Formula & Case & Method & Remark & Static dielectric tensor component ε11 = ε22 at constant strain (3 ∥ c) & Static dielectric tensor component ε33 at fixed strain \\
\hline
wurtzite GaN alloyed with Li and Nb at 4.17% and 4.17% of the cation sites, respectively & stress-free, one quasi-random Ga44Li2Nb2N48 cell & LDA & not checked against measurements & 10.44 & 11.90 \\
wurtzite ZnO with Mg on 50% of the cation sites, with the dopants confined to every second basal plane & stress-free, Zn24Mg24O48 cell & LDA & not checked against measurements & 7.19 & 7.77 \\
lanthanum-doped wurtzite Al0.67Sc0.33N (8.33% of cation sites) & (0001) film at -3% biaxial strain, one quasi-random Al28Sc16La4N48 cell & LDA & not checked against measurements & 11.93 & 14.71 \\
yttrium-doped wurtzite Al0.75Sc0.25N (8.33% of cation sites) & (0001) film at +2% biaxial strain, one quasi-random Al32Sc12Y4N48 cell & LDA & not checked against measurements & 10.36 & 15.91 \\
lanthanum-doped wurtzite Al0.67Sc0.33N (8.33% of cation sites) & stress-free, one quasi-random Al28Sc16La4N48 cell & HSE06 & - & 10.89 & 14.72 \\
wurtzite AlN with Ca on 16.7% of the cation sites and Hf on 16.7% of the cation sites & (0001) film at -1% biaxial strain, one quasi-random Al32Ca8Hf8N48 cell & r²SCAN & not checked against measurements & 9.58 & 12.34 \\
wurtzite GaN alloyed with Mg and Ta at 4.17% and 2.08% of the cation sites, respectively & stress-free, one quasi-random Ga45Mg2TaN48 cell & r2SCAN+rVV10 & not checked against measurements & 9.72 & 10.88 \\
gadolinium-doped wurtzite GaN (33.3% of cation sites) & (0001) film at -3% biaxial strain, one quasi-random Ga32Gd16N48 cell & GGA-PBEsol & not checked against measurements & 12.73 & 14.31 \\
wurtzite GaN with B on 4.17% of the cation sites & stress-free, one quasi-random Ga46B2N48 cell & r²SCAN & not checked against measurements & 9.74 & 10.73 \\
wurtzite GaN & (0001) film at +1% biaxial strain & r2SCAN+rVV10 & not checked against measurements & 9.85 & 10.66 \\
scandium-doped wurtzite GaN (50% of cation sites) & (0001) film at +3% biaxial strain, one quasi-random Ga24Sc24N48 cell & r2SCAN+rVV10 & not checked against measurements & 11.95 & 22.72 \\
wurtzite Al0.75Sc0.25N with 2.08% Be on the cation sublattice and 2.08% O on the anion sublattice & stress-free, one quasi-random Al35Sc12BeN47O cell & LDA & - & 9.35 & 12.62 \\